Within scalar-relativistic r²SCAN, the isolated neutral Na–Bi diatomic system (collision: head-on, energy: CM frame, electronic state: lowest found) (remark: not checked against measurements) is found to have a minimum approach distance at an energy of 300 eV of 0.798 Å, a minimum approach distance at an energy of 1000 eV of 0.556 Å and a minimum approach distance at an energy of 3000 eV of 0.3829 Å. the isolated neutral Ni–In diatomic system (collision: head-on, energy: CM frame, electronic state: lowest found) was studied in scalar-relativistic ωB97M-V (remark: not checked against measurements), where its minimum approach distance at an energy of 1000 eV equals 0.616 Å and its minimum approach distance at an energy of 3000 eV equals 0.4452 Å.